Calculated properties

LaO<sub>6</sub>RbSn<sub>2</sub> (#121) | DFT-LDA (remark: doubtful) | hole effective mass (harmonic mean over directions) 1.391 m0
Al<sub>3</sub>B<sub>5</sub>N<sub>8</sub> (#156) | PET-OMat-S (machine-learned potential) (remark: doubtful: it includes the strain energy of another functional's geometry) | enthalpy of formation -0.6 eV/atom
O<sub>2</sub>PbSn (#99), +1% uniaxial strain along [110] | DFT-LDA | calculated minimum direct band gap 1.562 eV
Ag2Cu3InSn2 (Pm), +1% uniaxial strain along [010] | MACE-MPA-0 (machine-learned potential) | elastic strain energy 0.251 meV atom⁻¹ | σ (uniaxial, tension positive) 0.433 GPa
InSbTe<sub>3</sub> (#12) | PBE+D3(BJ) | enthalpy of formation -0.2 eV/atom
ordered MoS<sub>0.5</sub>Se<sub>1.5</sub> (#31), -0.8% biaxial strain in the (001) plane | r²SCAN+D3(BJ) | cell volume per atom 20 A^3/atom
wurtzite GaAs (P63mc) | PBEsol+D3(BJ) | enthalpy of formation -0.3 eV/atom [experimental value: GaAs (F-43m): formation enthalpy = -71 kJ/mol (298 K)]
CsO<sub>6</sub>SeTe (#74) | GGA-PBE | enthalpy of formation -0.9 eV/atom
β-strontium disilicide | MACE-MPA-0 (machine-learned potential) | Hill shear modulus 32.35 GPa | VRH-averaged elastic modulus E 81.91 GPa
Bi<sub>5</sub>Sb<sub>3</sub>Se<sub>12</sub> (#6), +5.4% shear strain between [100] and [010] | r²SCAN+D3(BJ) | CBM effective mass 0.35 m0
Al<sub>8</sub>Cu<sub>2</sub>RhTi (#89) | SevenNet-0 (machine-learned potential) (remark: doubtful: it relaxed to a cell whose proportions differ from the given one's by over 8%) | cell volume per atom 16 A^3/atom
ordered Mg<sub>0.75</sub>Zn<sub>0.25</sub>O (#123), -3% uniaxial strain along [001] | DFT-LDA (remark: without LO-TO splitting) | highest phonon wavenumber at q = 0 (without LO–TO splitting) 663 cm-1
AlAs<sub>2</sub>Ga<sub>2</sub>Sb (#156) | GGA-PBE | B<sub>0</sub> 56 GPa
Cd<sub>3</sub>S<sub>5</sub>SeZn<sub>3</sub> (#156) | r2SCAN meta-GGA | cell volume per atom 23 A^3/atom
ScBN2 (R3m), on the lattice of AlBN2 | GW (G0W0 from PBE) | calculated bandgap energy 3.5 eV
C<sub>12</sub>HgLi (#191) | GGA-PBEsol (remark: doubtful: it relaxed to a cell whose proportions differ from the given one's by over 8%) | enthalpy of formation 0.0 eV/atom